Simulation summary

formula; space group; method; remark; formation energy per atom [eV atom⁻¹]; experiment
titanium cobalt germanide (Ti4CoGe3); I4/mcm; r2SCAN meta-GGA; -; -0.6; -
Co-Ag-Cu compound CoAg3Cu4; R3m; DFT (PBEsol); -; 0.2; -
FrCsMn2Br6; P-6m2; DFT (PBEsol); not the ground state; -1.3; -
tin oxide (Sn2O3); R-3; rev-vdW-DF2; -; -1.6; -
Ti-Mo-Ga compound Ti2MoGa2; P4/mbm; r2SCAN meta-GGA; -; -0.4; -
barium strontium lanthanum oxide (Ba2SrLa4O9); R3; MACE-MPA-0 (machine-learned potential); -; -3.2; -
Co-Cu compound Co7Cu3; Amm2; DFT (PBEsol); -; 0.1; -
Ba-Pd-Cu-Zn compound Ba4PdCuZn2; P-6m2; r2SCAN+rVV10; -; -0.3; -
alpha-La2W2O9; -; r2SCAN meta-GGA; doubtful: it includes the strain energy of another functional's geometry; -3.1; formation enthalpy = -3707 kJ/mol
AgBrCl; P21/m; rVV10; -; -0.5; -
copper selenide (Cu8Se); I4/mmm; optPBE-vdW; doubtful: it includes the strain energy of another functional's geometry; 0.1; -
BaZnGa; P63/mmc; r2SCAN+SOC; -; -0.4; -
LaNbMnGe2; I-4m2; DFT (PBEsol); -; -0.5; -
V2MoMn; Fm-3m; HSE06 hybrid DFT; doubtful: it includes the strain energy of another functional's geometry; 0.3; -
MgZn2S2Se; Imm2; rev-vdW-DF2; doubtful: it includes the strain energy of another functional's geometry; -1.0; -
In6Al3GaP4As6; Pm; DFT (PBEsol); -; -0.3; -